First-principles data

r2SCAN meta-GGA predicts that PNbS4(100) surface [I-4] (8.4 Å film) (remark: doubtful: the cells may differ in a second way, such as a distortion that only some of them made, so their differences needn't come from the stated change) has a VBM depth below vacuum of 6.26 eV.
PBE0@PBE gives a (001)-oriented film of ZnP2 (about 14 Å thick, with Sb for the outermost P) a VBM depth below vacuum of 5.20 eV.
revPBE+D3(BJ) predicts that an atomically thin sheet of 6R-PbI2 [R-3m] (3 layers) has a VBM depth below vacuum of 6.03 eV.
HSEsol predicts that an atomically thin sheet of MoS2 has a VBM depth below vacuum of 6.41 eV.
rev-vdW-DF2 predicts that an atomically thin sheet of MoSeTe [P-3m1] (1 layer) (remark: doubtful) has a VBM depth below vacuum of 5.72 eV.
HSE06@PBE predicts that B2 RbCl(110) surface (11.0 Å film) has a VBM depth below vacuum of 6.49 eV.
HSE06@PBE predicts that monoclinic HfO2(010) surface [P2_1/c] (7.7 Å film) has a VBM depth below vacuum of 4.94 eV.
DFT (PBEsol) predicts that ordered In0.6Al0.4As0.2Sb0.8(11-20) surface [R3m] (4.4 Å film) has a VBM depth below vacuum of 5.05 eV.
SCAN gives a sheet of BiSbSeTe2 [P21/m] (1 layer) a VBM depth below vacuum of 5.23 eV.
HSEsol gives a sheet of BiSbSe2I2 [P21/m] (1 layer) a VBM depth below vacuum of 6.36 eV.
r2SCAN meta-GGA predicts that LaCuOSe(100) surface [P4/nmm] (8.0 Å film) has a VBM depth below vacuum of 3.64 eV.
rVV10 predicts that an atomically thin sheet of AgNO2 [Imm2] (1 layer) has a VBM depth below vacuum of 6.50 eV.